DFT results

We ran DFT (r2SCAN) on SrPbTi2O6 (strontium lead titanium oxide) [P4/mmm] (at the lattice parameters of SrPbHf2O6) and found that its nearest-neighbor distance averaged over all atoms is 2.227 Å and its average of the 6 shortest interatomic distances from the Ti site is 2.062 Å.
We ran DFT (PBEsol) on CdZnSnO4 (cadmium zinc tin oxide) [Imma] (-4.5% strain along [100], no Poisson relaxation) and found that its nearest-neighbor distance averaged over all atoms is 2.022 Å, its shortest Zn–X distance (X in the first shell) is 1.951 Å and its longest Zn bond length in the first coordination shell is 2.018 Å.
When RbRu2Ge2 (rubidium ruthenium germanide) [Fddd] (+2% biaxial strain parallel to (100), zero out-of-plane strain) is calculated with DFT (PBE), the nearest-neighbor distance averaged over all atoms is 2.663 Å, the shortest Ru–X distance (X in the first shell) is 2.450 Å and the longest Ru bond length in the first coordination shell is 2.474 Å.
When In4GaP5 [Cm] (+3% biaxial strain in the (010) plane, other dimensions held) is calculated with DFT-LDA, the nearest-neighbor distance averaged over all atoms is 2.497 Å, the shortest In–X distance (X in the first shell) is 2.551 Å and the longest In bond length in the first coordination shell is 2.598 Å.
When ordered Mg0.5Zn0.5O [Cm] (+4.5% strain along [010], no Poisson relaxation) is calculated with DFT (PBE), the nearest-neighbor distance averaged over all atoms is 2.014 Å, the shortest O–X distance (X in the first shell) is 2.006 Å and the longest O bond length in the first coordination shell is 2.056 Å.
We ran DFT (PBE) on TiCrC (titanium chromium carbide) [P3m1] (at the lattice parameters of TiWC) and found that its nearest-neighbor distance averaged over all atoms is 2.063 Å and its average of the 3 shortest interatomic distances from the Cr site is 2.019 Å.
We ran DFT (PBEsol) on Al7GaN4P4 [Pm] (shear strain of +3% between the [010] and [001] directions) and found that its nearest-neighbor distance averaged over all atoms is 2.048 Å, its shortest N–X distance (X in the first shell) is 1.923 Å and its longest N bond length in the first coordination shell is 2.137 Å.
We ran DFT (PBEsol) on a sheet of Ta2PdS6 (+1.5% biaxial strain in its plane) and found that its nearest-neighbor distance averaged over all atoms is 2.400 Å, its separation of the outermost nuclei along the surface normal is 3.591 Å, its shortest S–X distance (X in the first shell) is 2.331 Å and its longest S bond length in the first coordination shell is 2.598 Å.
We ran DFT (PBEsol) on ScCu3In2O6 (scandium copper indium oxide) [C2/m] (+1.5% strain along [010], no Poisson relaxation) and found that its nearest-neighbor distance averaged over all atoms is 1.911 Å, its shortest O–X distance (X in the first shell) is 1.822 Å and its longest O bond length in the first coordination shell is 1.831 Å.
We ran DFT (PBEsol) on NbMo2 intermetallic [P-3m1] (at the lattice parameters of WMo2) and found that its nearest-neighbor distance averaged over all atoms is 2.714 Å and its average of the 8 shortest interatomic distances from the Nb site is 2.721 Å.
When Al3Pt2 intermetallic [R-3m] (at the lattice parameters of Al3Ni2) is calculated with DFT (PBE), the nearest-neighbor distance averaged over all atoms is 2.517 Å and the average of the 12 shortest interatomic distances from the Pt site is 2.721 Å.
When CaBAs [C2/m] (-3.6% biaxial strain parallel to (001), zero out-of-plane strain) is calculated with DFT (r2SCAN), the nearest-neighbor distance averaged over all atoms is 2.226 Å, the shortest As–X distance (X in the first shell) is 2.465 Å and the longest As bond length in the first coordination shell is 2.594 Å.